Computed values

Calculations on Li2O in R-3m (with +1.6% equibiaxial strain applied parallel to (111)) with HSE06@PBE yield a calculated widest gap near the Fermi level of 6.577 eV and a calculated gap between filled and empty levels of 6.577 eV. In the lab, unstrained Li2O (Fm-3m) shows a band gap of 8.0 eV (single crystal).
Calculations on InGaSeTe in P3m1 with r²SCAN+D4 yield a calculated widest gap near the Fermi level of 0.355 eV and a calculated gap between filled and empty levels of 0.355 eV.